Simulation summary

Pd substituting for Ni (site 2 of 3) in FeNiB (Amm2) (1 in 8) was studied in GGA-PBE, where its substitution energy equals 0.7 eV.
Within GGA-PBEsol, antimony at the germanium position in orthorhombic Pt₂GeSi (Pmc2₁) (1 out of 8) is found to have a substitution energy of 1.1 eV.
Te substituting for As in Ga4P2AsSb (R3m) (1 in 4) was studied in r²SCAN (remark: doubtful), where its substitution energy equals 1.1 eV.
Within GGA-PBEsol, niobium at the molybdenum position in orthorhombic WMoN₂ (Pmm2) (1 out of 8) is found to have a substitution energy of -1.8 eV.
Zinc at the gallium position in orthorhombic Ga₂AlAs₃ (Imm2) (1 out of 10) was studied in PBE+D3(BJ) (remark: doubtful: it includes the strain energy of another functional's geometry), where its substitution energy equals 0.8 eV.
Within revTPSS, lead at the indium position (site 1 of 2) in rhombohedral InGaP₂ (R3m) (1 out of 8) (remark: doubtful: it includes the strain energy of another functional's geometry) is found to have a substitution energy of 1.7 eV.
Indium at the germanium position (site 6 of 8) in triclinic SiGe₂N₄ (P1) (1 out of 8) was studied in GGA-PBEsol (remark: doubtful), where its substitution energy equals 3.0 eV.
Antimony at the arsenic position in tetragonal Li₂Mg₃As₂S (P4/mmm) (1 out of 8) was studied in SevenNet-0 (machine-learned potential), where its substitution energy equals 0.5 eV.
Sn substituting for Ga in InGaAl2O6 (R3) (1 in 4) was studied in LDA (remark: doubtful: it includes the strain energy of another functional's geometry), where its substitution energy equals 3.2 eV.
Within LDA, phosphorus at the sulfur position (site 1 of 2) in trigonal Mo₄S₂Se₅Te (P3m1) (1 out of 6) (remark: doubtful: it includes the strain energy of another functional's geometry) is found to have a substitution energy of 1.6 eV.
Within GGA-PBEsol, Ge substituting for Sn in MnSnO3 (R3c) (1 in 8) is found to have a substitution energy of 0.3 eV.
Hafnium at a substitutional site in fcc scandium (1 out of 27) was studied in r²SCAN, where its substitution energy equals 0.1 eV.